Computed values

Within PBE, GaP in R-3m, rhombohedral (at 8 GPa) is found to have a calculated E_gap of 0.64 eV. When GaP (zincblende, F-43m) at ambient pressure is measured, the band gap is 2.3 eV (300 K).
Within PBEsol, ZrTa6C7 in R-3m (+1.5% biaxial strain in the (0001) plane, other dimensions held) is found to have a calculated E_gap of 0.00 eV.
Sb2AlP2As in P3m1, trigonal was studied in PBE, where its calculated E_gap equals 0.28 eV.
ZrSi3O8 in R3m, rhombohedral was studied in HSE06, where its calculated E_gap equals 6.06 eV.
Within PBEsol, ordered In0.4Al0.6N in R3m, rhombohedral (+1% biaxial strain in the (0001) plane) is found to have a calculated E_gap of 0.98 eV.
Within PBE, KNaNb2O6 in R3m, rhombohedral (+1.2% shear strain between [0001] and [1-100]) is found to have a calculated E_gap of 2.46 eV.
Mg2ZnO3 in P-3m1, trigonal (+1% biaxial strain in the (0001) plane) was studied in HSE06@PBE, where its calculated E_gap equals 5.18 eV.
InGaAlP3 in Imm2, orthorhombic (+3% biaxial strain in the (001) plane) was studied in PBE0@PBE, where its calculated E_gap equals 2.44 eV.
Ru3Rh2Al5 in P4/mmm, tetragonal (-1% biaxial strain in the (100) plane) was studied in vdW-DF-cx, where its calculated E_gap equals 0.00 eV.
Within HSE06, Ce3HfO8 in P4/mmm is found to have a calculated E_gap of 3.55 eV.
Within SCAN, TaW3Ag in Cm is found to have a calculated E_gap of 0.00 eV.
ordered Cd0.25Zn0.75Te in Pm, monoclinic was studied in HSE06@PBE, where its calculated E_gap equals 1.89 eV.